Calculated properties

crystal	symmetry	functional	calculated smallest direct gap [eV]
Cs2SeBr6	P-3m1	optB86b-vdW	1.68